Simulation summary

AlGaTi4N2 (P-6m2, hexagonal), neutral Ti vacancy (site 1 of 2), periodic cell with 32 atoms by TM => density of states within about 0.4 eV of the Fermi energy 0.423 states/eV per atom
φ-In2Ag (I4/mcm, tetragonal), Y substitutional on Ag, Y doping level: 25% by SCAN+rVV10 => density of states within about 0.4 eV of the Fermi energy 0.394 states/eV per atom